DFT results

## Cu3B2O6 (P-1)
r2SCAN+U+rVV10 results
bulk modulus B0: 105 GPa

## Hf15Pb6C10 (P-3m1), (0001) surface
DFT (r2SCAN) results
remark: on (0001), next to Pb
r2SCAN activation energy for dissociation of adsorbed H₂O: 2.04 eV
r2SCAN activation energy for H₂O dissociation from the gas phase: 1.94 eV
DFT-r2SCAN energy of side-by-side H₂O dissociation products: 1.67 eV
ETS for H₂O dissociation in r2SCAN: 1.94 eV

## CaSiN₂ (calcium silicon nitride) (No. 122)
r2SCAN+rVV10 results
bulk modulus B0: 152 GPa

## In₂AsSe (No. 123)
DFT (r2SCAN) results
density: 6.71 g/cc
energy above the convex hull of competing phases: 122 meV atom⁻¹
E_coh per atom: 2.96 eV/atom
electronic density of states at the Fermi level N(EF): 0.22 per eV per atom

## Fe3Al2N3 (P-3m1)
DFT (r2SCAN) results
net magnetic moment μ: 0.00 μ_B/atom

## CaIn₂Se₄ (No. 166)
HSE06+D3 results
net magnetic moment μ: 0.00 μ_B/atom

## KHTe₂O₆F₂ (No. 1), (001) facet
r2SCAN+rVV10 results
specific surface energy: 0.37 J m-2

## Sc₁₂AlSe₁₆ (No. 115)
DFT (r2SCAN) results
elongation of the equilibrium crystal shape: 1.3
particle flatness (Wulff model): 1
fraction of the Wulff shape covered by the predominant {hkl} family: 72 %
Wulff-shape surface energy Σγ_hkl A_hkl/ΣA_hkl: 0.46 J m-2
formation energy E_f of 5 nm NPs: -1.745 eV/atom
area fraction of {100} facets in the Wulff shape: 0.0 %

## Mg₂RhCuSb₂ (No. 122)
r2SCAN+rVV10 results
bulk modulus B0: 92 GPa

## AcScGe (I4/mmm)
DFT (r2SCAN) results
mean atomic volume: 27.9 Å^3/atom

## CaTh₄Ge₅ (No. 87)
DFT (r2SCAN) results
net magnetic moment μ: 0.00 μ_B/atom

## Tc₃As (No. 12)
DFT (PBEsol) results
mean atomic volume: 13.9 Å^3/atom